LaCoAgSi2 (space group F222) by PBEsol+SOC → electronic density of states near the Fermi level (within about 0.4 eV) 0.692 states/eV per atom, maximum local spin moment 1.092 μB, magnitude of the largest atomic orbital magnetic moment 0.133 μB
1T-NbS2 (space group P-3m1) by HISS+SOC → electronic density of states near the Fermi level (within about 0.4 eV) 0.432 states/eV per atom